compound, space group, theory, average volume per atom [Å^3/atom]
Ge2Si3, C2/m, PET-MAD-S 1.6 (machine-learned potential), 21